Simulation summary

We ran DFT (r2SCAN) on Ga2 Nb1 Ti3 (No. 123) and found that its plasma energy ħω_p is 3.75 eV, its Fermi velocity vF (rms) is 3.46 ×10⁵ m/s, its ρλ is 12.7 ×10⁻¹⁶ Ω m², its minimum unscreened plasma frequency is 1.83 eV, its maximum plasma frequency is 4.41 eV and its best-axis ρλ is 9.40 ×10⁻¹⁶ Ω m². When O6 Rh1 Sr2 Y1 (No. 14) is calculated with DFT (r2SCAN), the plasma energy ħω_p is 1.56 eV, the Fermi velocity vF (rms) is 1.84 ×10⁵ m/s, the ρλ is 40.7 ×10⁻¹⁶ Ω m², the minimum unscreened plasma frequency is 1.43 eV, the maximum plasma frequency is 1.68 eV and the best-axis ρλ is 36.4 ×10⁻¹⁶ Ω m². We ran DFT (r2SCAN) on Au1 Pt1 Sb4 (No. 14) and found that its plasma energy ħω_p is 4.01 eV, its Fermi velocity vF (rms) is 5.96 ×10⁵ m/s, its ρλ is 19.3 ×10⁻¹⁶ Ω m², its minimum unscreened plasma frequency is 3.90 eV, its maximum plasma frequency is 4.09 eV and its best-axis ρλ is 18.6 ×10⁻¹⁶ Ω m². When Al1 Cu14 Pd1 (No. 38) is calculated with DFT (r2SCAN), the plasma energy ħω_p is 5.78 eV, the Fermi velocity vF (rms) is 7.46 ×10⁵ m/s, the ρλ is 12.0 ×10⁻¹⁶ Ω m², the minimum unscreened plasma frequency is 5.38 eV, the maximum plasma frequency is 6.38 eV and the best-axis ρλ is 10.4 ×10⁻¹⁶ Ω m². When CuAl (C2/m) is calculated with DFT (r2SCAN), the plasma energy ħω_p is 6.44 eV, the Fermi velocity vF (rms) is 9.44 ×10⁵ m/s, the ρλ is 12.0 ×10⁻¹⁶ Ω m², the minimum unscreened plasma frequency is 5.91 eV, the maximum plasma frequency is 7.21 eV and the best-axis ρλ is 10.0 ×10⁻¹⁶ Ω m². We ran DFT (r2SCAN) on Ti2Co3Ni (R-3m) and found that its plasma energy ħω_p is 3.57 eV, its Fermi velocity vF (rms) is 2.66 ×10⁵ m/s, its ρλ is 11.5 ×10⁻¹⁶ Ω m², its minimum unscreened plasma frequency is 3.54 eV, its maximum plasma frequency is 3.63 eV and its best-axis ρλ is 11.0 ×10⁻¹⁶ Ω m². We ran DFT (r2SCAN) on Hf1 In1 Ru2 (No. 123) and found that its plasma energy ħω_p is 4.62 eV, its Fermi velocity vF (rms) is 5.26 ×10⁵ m/s, its ρλ is 12.6 ×10⁻¹⁶ Ω m², its minimum unscreened plasma frequency is 4.15 eV, its maximum plasma frequency is 5.43 eV and its best-axis ρλ is 9.86 ×10⁻¹⁶ Ω m². When Fe4 V3 (No. 148) is calculated with DFT (r2SCAN), the plasma energy ħω_p is 3.59 eV, the Fermi velocity vF (rms) is 3.02 ×10⁵ m/s, the ρλ is 12.7 ×10⁻¹⁶ Ω m², the minimum unscreened plasma frequency is 3.45 eV, the maximum plasma frequency is 3.87 eV and the best-axis ρλ is 10.8 ×10⁻¹⁶ Ω m². When Ce2 Fe17 N3 (No. 166) is calculated with DFT (r2SCAN), the plasma energy ħω_p is 1.76 eV, the Fermi velocity vF (rms) is 1.81 ×10⁵ m/s, the ρλ is 34.3 ×10⁻¹⁶ Ω m², the minimum unscreened plasma frequency is 1.59 eV, the maximum plasma frequency is 2.07 eV and the best-axis ρλ is 29.2 ×10⁻¹⁶ Ω m². When Ge1 Nd1 Sc1 (No. 139) is calculated with DFT (r2SCAN), the plasma energy ħω_p is 2.16 eV, the Fermi velocity vF (rms) is 2.95 ×10⁵ m/s, the ρλ is 33.8 ×10⁻¹⁶ Ω m², the minimum unscreened plasma frequency is 1.48 eV, the maximum plasma frequency is 2.44 eV and the best-axis ρλ is 26.7 ×10⁻¹⁶ Ω m². When Rh4 Sb3 Sn1 (No. 6) is calculated with DFT (r2SCAN), the plasma energy ħω_p is 3.11 eV, the Fermi velocity vF (rms) is 4.00 ×10⁵ m/s, the ρλ is 24.3 ×10⁻¹⁶ Ω m², the minimum unscreened plasma frequency is 2.60 eV, the maximum plasma frequency is 3.89 eV and the best-axis ρλ is 17.6 ×10⁻¹⁶ Ω m². When Co1 Ta1 Zn1 (No. 63) is calculated with DFT (r2SCAN), the plasma energy ħω_p is 4.01 eV, the Fermi velocity vF (rms) is 3.76 ×10⁵ m/s, the ρλ is 12.4 ×10⁻¹⁶ Ω m², the minimum unscreened plasma frequency is 3.87 eV, the maximum plasma frequency is 4.17 eV and the best-axis ρλ is 11.3 ×10⁻¹⁶ Ω m².